DFT results

ωB97X-D3(BJ) run on gaseous Zn(EtCp)2⁺, doublet, cation of: bis(ethylcyclopentadienyl)zinc finished: net atomic charge of zinc in the Hirshfeld scheme = 0.51 e, least positive Hirshfeld charge on one ethylcyclopentadienyl ligand = -0.01 e, most positive Hirshfeld charge on one ethylcyclopentadienyl ligand = 0.49 e, Hirshfeld ρs(Zn) = 0.01, lowest Hirshfeld spin population on one ethylcyclopentadienyl ligand = 0.03, highest Hirshfeld spin population on one ethylcyclopentadienyl ligand = 0.97
ωB97X-D3(BJ) run on gaseous ZnEtPh⁺, doublet, cation of: ethyl(phenyl)zinc finished: net atomic charge of zinc in the Hirshfeld scheme = 0.61 e, Hirshfeld (stockholder) charge of the coordinated ethyl group = 0.32 e, Hirshfeld charge on the phenyl ligand = 0.07 e, Hirshfeld ρs(Zn) = 0.09, ethyl group Hirshfeld spin population = 0.68, Hirshfeld spin population on the phenyl ligand = 0.24
ωB97X-D3(BJ) run on gaseous ZnS⁺, doublet, cation of: zinc monosulfide finished: net atomic charge of zinc in the Hirshfeld scheme = 0.92 e, net atomic charge of sulfur in the Hirshfeld scheme = 0.08 e, Hirshfeld ρs(Zn) = 0.04, Hirshfeld ρs(S) = 0.96
ωB97X-D3(BJ) run on gaseous ZnH(SMe)⁻, doublet, anion of: hydrido(methanethiolato)zinc finished: net atomic charge of zinc in the Hirshfeld scheme = -0.16 e, Hirshfeld net atomic charge of the lone H substituent at the central Zn = -0.26 e, Hirshfeld charge on the methanethiolato ligand = -0.58 e, Hirshfeld ρs(Zn) = 0.73, integrated spin density on the monoatomic H ligand of the central Zn (Hirshfeld partitioning) = 0.09, Hirshfeld spin population on the methanethiolato ligand = 0.18
ωB97X-D3(BJ) run on gaseous ZnCl(OPh), name: chloro(phenoxo)zinc finished: net atomic charge of zinc in the Hirshfeld scheme = 0.62 e, net atomic charge of chlorine in the Hirshfeld scheme = -0.28 e, Hirshfeld charge on the phenoxo ligand = -0.34 e
ωB97X-D3(BJ) run on gaseous Zn(dmae)2, name: bis(2-dimethylaminoethoxo)zinc finished: net atomic charge of zinc in the Hirshfeld scheme = 0.48 e, Hirshfeld charge on each 2-dimethylaminoethoxo ligand = -0.24 e
ωB97X-D3(BJ) run on gaseous ZnEt(iBu)⁺, doublet, cation of: ethyl(isobutyl)zinc finished: net atomic charge of zinc in the Hirshfeld scheme = 0.56 e, Hirshfeld (stockholder) charge of the coordinated ethyl group = 0.19 e, Hirshfeld charge on the isobutyl ligand = 0.25 e, Hirshfeld ρs(Zn) = 0.04, ethyl group Hirshfeld spin population = 0.48, Hirshfeld spin population on the isobutyl ligand = 0.48
ωB97X-D3(BJ) run on gaseous ZnF⁻, singlet, anion of: zinc monofluoride finished: net atomic charge of zinc in the Hirshfeld scheme = -0.45 e, net atomic charge of fluorine in the Hirshfeld scheme = -0.55 e
ωB97X-D3(BJ) run on gaseous Zn(NH2)2⁻, doublet, anion of: diamidozinc (remark: the ion is at best metastable) finished: net atomic charge of zinc in the Hirshfeld scheme = -0.08 e, net Hirshfeld charge per NH₂ group = -0.46 e, Hirshfeld ρs(Zn) = 0.75, Hirshfeld spin population per amido ligand = 0.13
ωB97X-D3(BJ) run on gaseous ZnEt(NHtBu), name: (tert-butylamido)(ethyl)zinc finished: net atomic charge of zinc in the Hirshfeld scheme = 0.48 e, Hirshfeld (stockholder) charge of the coordinated ethyl group = -0.22 e, Hirshfeld charge on the tert-butylamido ligand = -0.26 e
ωB97X-D3(BJ) run on gaseous ZnCl2(NHMe2)⁺, doublet, in loosely held pieces, cation of: dichloro(dimethylamine)zinc finished: net atomic charge of zinc in the Hirshfeld scheme = 0.60 e, minimum Hirshfeld charge on a single Cl atom = -0.25 e, highest Hirshfeld charge on any Cl atom = -0.23 e, Hirshfeld ρs(Zn) = 0.00, Hirshfeld spin on each Cl = 0.00
ωB97X-D3(BJ) run on gaseous ZnCl(OEt), name: chloro(ethoxo)zinc finished: net atomic charge of zinc in the Hirshfeld scheme = 0.59 e, net atomic charge of chlorine in the Hirshfeld scheme = -0.30 e, sum of Hirshfeld atomic charges over the ethoxo ligand = -0.30 e